r2SCAN meta-GGA run on amorphous InGaZnO4 (cooled at 3 K/ps), O atom (bonded to 3 In and 1 Ga; 3.01 Å from the defect) at an O vacancy (charge +2; the missing O was bonded to 1 Ga and 2 Zn; nearest metals Ga at 2.0 Å, Zn at 2.1 Å, Zn at 2.7 Å, Ga at 3.1 Å and Ga at 3.1 Å) (remark: not checked against measurements; a learned potential made the glass; the structure isn't a minimum in HSE06; includes a lasting rearrangement of the glass; without the cell's charged background, about 0.2 eV higher per unit of positive charge; with the core hole its sign may differ) finished: initial-state O 1s core-level shift (CLS) from the mean O binding energy in the defect-free film = 0.23 eV, O 1s BE shift (initial state only, same atom, defective minus pristine) = -0.20 eV